- P2O3 (Fd-3m): rev-vdW-DF2 electron effective mass 2.95 m_0
- 2H-GaS, (0001) biaxial strain, ε = +1.5%: PBE+D3(BJ) lattice strain Δd/d_0 of the (0001) planes -0.766 %
- VSnS4 (P3m1): MACE-MPA-0+D3(BJ) (machine-learned potential) (remark: without LO-TO splitting) highest-frequency Γ mode without LO–TO splitting 361 1/cm
- Ca3In (Fm-3m, no. 225), ε_biax = +1.5% in the (111) plane, all other strains zero: PBEsol (remark: without LO-TO splitting) highest-frequency Γ mode without LO–TO splitting 184 1/cm
- GaSiGe2 (P1, no. 1), ordered, space group P1, 62% unlike pairs: MACE-MPA-0 (machine-learned potential) volume per atom 18 Å^3/atom
- Ag7Cd (Cmmm, no. 65), ε_biax = +2% in the (010) plane, all other strains zero: PBEsol electronic density of states near the Fermi level (within about 0.2 eV) 0.272 states/eV per atom, half-trace of the in-plane stress tensor (compression negative) 4.339 GPa
- SrSbP (P4/nmm), +0.8% biaxial strain in the (001) plane: LAK volume per atom 30 Å^3/atom
- TaNbCo4 (F-43m, no. 216): PBEsol (remark: doubtful) highest spin magnetic moment among all atomic sites 0.143 μB